## amorphous In-Zn-O with In:Zn = 5:1, In atom (bonded to 5 O; 2.84 Å from the defect) at interstitial H (charge -1; as H on metal; nearest metals In at 1.8 Å, In at 2.2 Å, In at 2.8 Å, In at 3.0 Å and In at 3.3 Å)
LAK on r2SCAN geometries results
remark: such values missed their lab check, which had only other elements; a learned potential made the glass; the structure isn't a minimum in HSE06; usually not the lowest form at this charge
quadrupole coupling C_Q of ¹¹⁵In: 266 MHz

## amorphous SiO2 with an orthorhombic Hf0.5Zr0.5O2(100) overlayer, O atom (bonded to 2 Si at 1.60 to 1.67 Å with an angle of 119°; 4.6 Å from the defect's centre; 1.8 Å into the amorphous SiO2 from the interface) at an O vacancy with 2 La in place of Hf and Zr beside it (charge 0; 0.8 Å into the orthorhombic Hf0.5Zr0.5O2 from the interface) in a stack
r2SCAN ΔSCF on HSE06 geometries results
remark: atoms' shifts narrowly missed their lab check; one small model of the interface; the alloy is an ordered stand-in; includes a wider rearrangement of the stack; atoms move off their sites
core-level O 1s binding-energy shift (relative to the same atom without the defect): 2.36 eV

## monoclinic hafnium dioxide (P2_1/c), defect pair of an interstitial Cu atom and a substitutional Ca impurity at the Hf site, in the q = +1 charge state
r²SCAN results
Bader charge of O (one atom 1.6 Å from the defect's centre): -1.15 e
Bader charge of O (one atom 1.7 Å from the defect's centre): -1.17 e
Bader charge of O (one atom 2.1 Å from the defect's centre): -1.36 e
Bader charge of O (one atom 2.5 Å from the defect's centre): -1.35 e
Bader charge of O (one atom 2.7 Å from the defect's centre): -1.18 e
Bader charge of O (one atom 2.8 Å from the defect's centre, the lower in value of 2 sorts there): -1.29 e

## the reaction Ir(C2H4)2(Cp)* → Ir(cyclo[CCHCHCHCH])(C2H4)2* + H* on Ir(111) precovered with 1.9 (Cp) per nm², 1.61 nm² cell
harmonic transition-state theory on r2SCAN+rVV10//rev-vdW-DF2 results
remark: the same calculation in rev-vdW-DF2 missed its lab check on clean surfaces' barriers; the layer has a lower arrangement that the search missed; the barrier may be too high, as the path starts above the reactants' lowest state; any barrier to entering the layer is left out; may be too fast, as any rise to the separated fragments isn't counted
log10 of the reaction probability per collision from the gas (300 °C, if the layer doesn't block it): 0.0

## Y3Al5O12 garnet, substitutional Ca impurity at the Al site, substitutional site 16a, coordination number 6 with O ligands, mean bond length at the site 1.92 Å
r²SCAN results
distance from the Ca atom to its nearest neighbour, O (charge +1): 2.19 Å
displacement of the Ca atom from the lattice site (charge +1): 0.08 Å
distance from the Ca atom to its nearest neighbour, O (charge 0): 2.21 Å
displacement of the Ca atom from the lattice site (charge 0): 0.06 Å
distance from the Ca atom to its nearest neighbour, O (charge -1): 2.22 Å
displacement of the Ca atom from the lattice site (charge -1): 0.00 Å

## amorphous Al2O3 with an unpassivated surface, ligand transfer O* + MoF6 → O-MoF5* + F*, which hands F to a top Al atom (originally bonded to 3 O), in-plane supercell area: 1.11 nm2
RPBE//r2SCAN+rVV10 results
remark: not checked against measurements; a halogen has also taken the site of a surface O; one patch of a glass that a learned potential made
reaction energy (from the separated reactants to the product, at the best site found): -1.75 eV

## the gas-phase abstraction Co(EtCp)2 + H → Co(cyclo[C(CH2CH2)CHCHCHCH])(EtCp) + H2
ωB97X-D3(BJ) results
remark: a species has a lower, rearranged form
Hirshfeld charge on the Co in the first product: 0.11 e

## amorphous mixed oxide of indium, gallium and zinc in the atomic proportions 1:4:1, O atom (bonded to 1 In, 1 Ga and 1 Zn at 1.83 to 2.08 Å), quenched, defect-free, sample ID 8
LAK on r2SCAN geometries results
remark: such values missed their lab check; a learned potential made the glass
quadrupole coupling C_Q of ¹⁷O: 5.17 MHz

## reaction AlBr* → Al* + Br* on Al-terminated D023-ZrAl3(110)
optB88-vdW//rev-vdW-DF2 results
remark: this method puts whole depositions too far uphill
reaction energy (each species adsorbed separately): -0.37 eV

## SiO2 (amorphous, OH coverage 4.1 nm⁻²), reaction O-H* + SiH3(NiPr2) → O-SiH2(NiPr2)* + H2 (first ligand exchange), computational cell spanning 1.45 nm^2
HSE06-D3(BJ)//r2SCAN+rVV10 with a ωB97M-V cluster correction results
remark: r2SCAN+rVV10 missed its lab check on barriers; one patch of a glass that a learned potential made
activation barrier (from the adsorbed state): 1.74 eV

## gallium(III) nitride (GaN), defect pair of a substitutional Be impurity at the Ga site and a substitutional Al impurity at the Ga site, charge 0, Cs symmetry, local vibrational mode: the highest of 8
HSE06 at r2SCAN's lattice results
remark: may lie within the host's longitudinal optical band
harmonic wavenumber: 786 cm-1

## zircon-type hafnium orthosilicate, substitutional Sb impurity at the Hf site, charge -2, spin 1/2, about D2d symmetry, nucleus: Si with 4 O at 1.61 to 1.65 Å, 3.03 Å from the atom with the most spin, mean of 2 alike
PBEsol on HSE06 geometries results
remark: this charge is never the stable one
net spin on the atom (in its Voronoi cell): 0.016 electrons